DFT results

amorphous In-Ga mixed oxide with a molar In-to-Ga ratio of 1:5, Ga atom (bonded to 4 O at 1.81 to 1.86 Å) (the lower in coupling of 2 such), pristine, quenched model 8 / LAK on r2SCAN geometries (remark: such values missed their lab check; a learned potential made the glass) / quadrupole coupling C_Q of ⁷¹Ga 16.4 MHz
amorphous Ga2O3, Ga atom (bonded to 5 O; 3.63 Å from the defect) at interstitial H (charge +1; as a hydroxyl; nearest metals Ga at 2.3 Å, Ga at 2.4 Å, Ga at 2.7 Å, Ga at 2.7 Å and Ga at 3.0 Å) / r2SCAN meta-GGA (remark: such values missed their lab check; a learned potential made the glass) / quadrupole coupling C_Q of ⁷¹Ga -12.5 MHz / field-gradient asymmetry η 0.27
amorphous In-Ga oxide (In:Ga = 1:1), Ga atom (bonded to 5 O; 3.52 Å from the defect) at an O vacancy holding one H (charge -1; as H on metal; the missing O was bonded to 2 In and 2 Ga; nearest metals Ga at 1.9 Å, In at 2.1 Å, In at 2.2 Å, Ga at 2.3 Å and Ga at 3.6 Å) / r2SCAN meta-GGA (remark: such values missed their lab check; a learned potential made the glass; metals trap two of the electrons, and in HSE06 such forms are almost never as stable as charge +1) / quadrupole coupling C_Q of ⁷¹Ga -16.6 MHz / field-gradient asymmetry η 0.76
amorphous indium gallium zinc oxide with an atomic ratio of In:Ga:Zn = 2:1:3, Ga atom (bonded to 5 O; 3.47 Å from the defect) at interstitial H (charge +1; as a hydroxyl; nearest metals Zn at 2.3 Å, Zn at 2.5 Å, Zn at 2.5 Å, Zn at 2.6 Å and Ga at 2.8 Å) / HSE06 on r2SCAN geometries (remark: such values missed their lab check; a learned potential made the glass) / quadrupole coupling C_Q of ⁷¹Ga 19.7 MHz
amorphous In-Ga mixed oxide with a molar In-to-Ga ratio of 2:1, Ga atom (bonded to 5 O; 3.13 Å from the defect) at interstitial H (charge -1; as a hydroxyl; nearest metals Ga at 2.4 Å, In at 2.5 Å, In at 2.7 Å, In at 2.7 Å and In at 2.8 Å) / LAK on r2SCAN geometries (remark: such values missed their lab check; a learned potential made the glass; metals trap two of the electrons, and in HSE06 such forms are almost never as stable as charge +1) / quadrupole coupling C_Q of ⁷¹Ga -15.1 MHz
amorphous indium gallium zinc oxide with an atomic ratio of In:Ga:Zn = 1:3:2, Ga atom (bonded to 4 O; 3.17 Å from the defect) at an O vacancy holding one H (charge -1; as H on metal; the missing O was bonded to 2 Ga and 1 Zn; nearest metals Ga at 1.5 Å, Ga at 1.7 Å, Zn at 2.3 Å, Ga at 3.2 Å and Ga at 3.3 Å) / HSE06 on r2SCAN geometries (remark: such values missed their lab check; a learned potential made the glass; metals trap two of the electrons, and in HSE06 such forms are almost never as stable as charge +1) / quadrupole coupling C_Q of ⁷¹Ga 18.9 MHz
amorphous indium gallium zinc oxide with an atomic ratio of In:Ga:Zn = 4:1:1, Ga atom (bonded to 4 O; 3.21 Å from the defect) at an O vacancy (charge 0; the missing O was bonded to 2 In, 1 Ga and 1 Zn; nearest metals Zn at 1.7 Å, Ga at 2.0 Å, In at 2.4 Å, In at 2.6 Å and Ga at 3.2 Å) / r2SCAN meta-GGA (remark: such values missed their lab check; a learned potential made the glass) / quadrupole coupling C_Q of ⁷¹Ga 15.5 MHz / field-gradient asymmetry η 0.32
amorphous Ga-Zn mixed oxide with a molar Ga-to-Zn ratio of 2:1, Ga atom (bonded to 4 O at 1.83 to 1.87 Å) (the 2nd highest in coupling of 3 such), pristine, quenched model 6 / LAK on r2SCAN geometries (remark: such values missed their lab check; a learned potential made the glass) / quadrupole coupling C_Q of ⁷¹Ga -11.3 MHz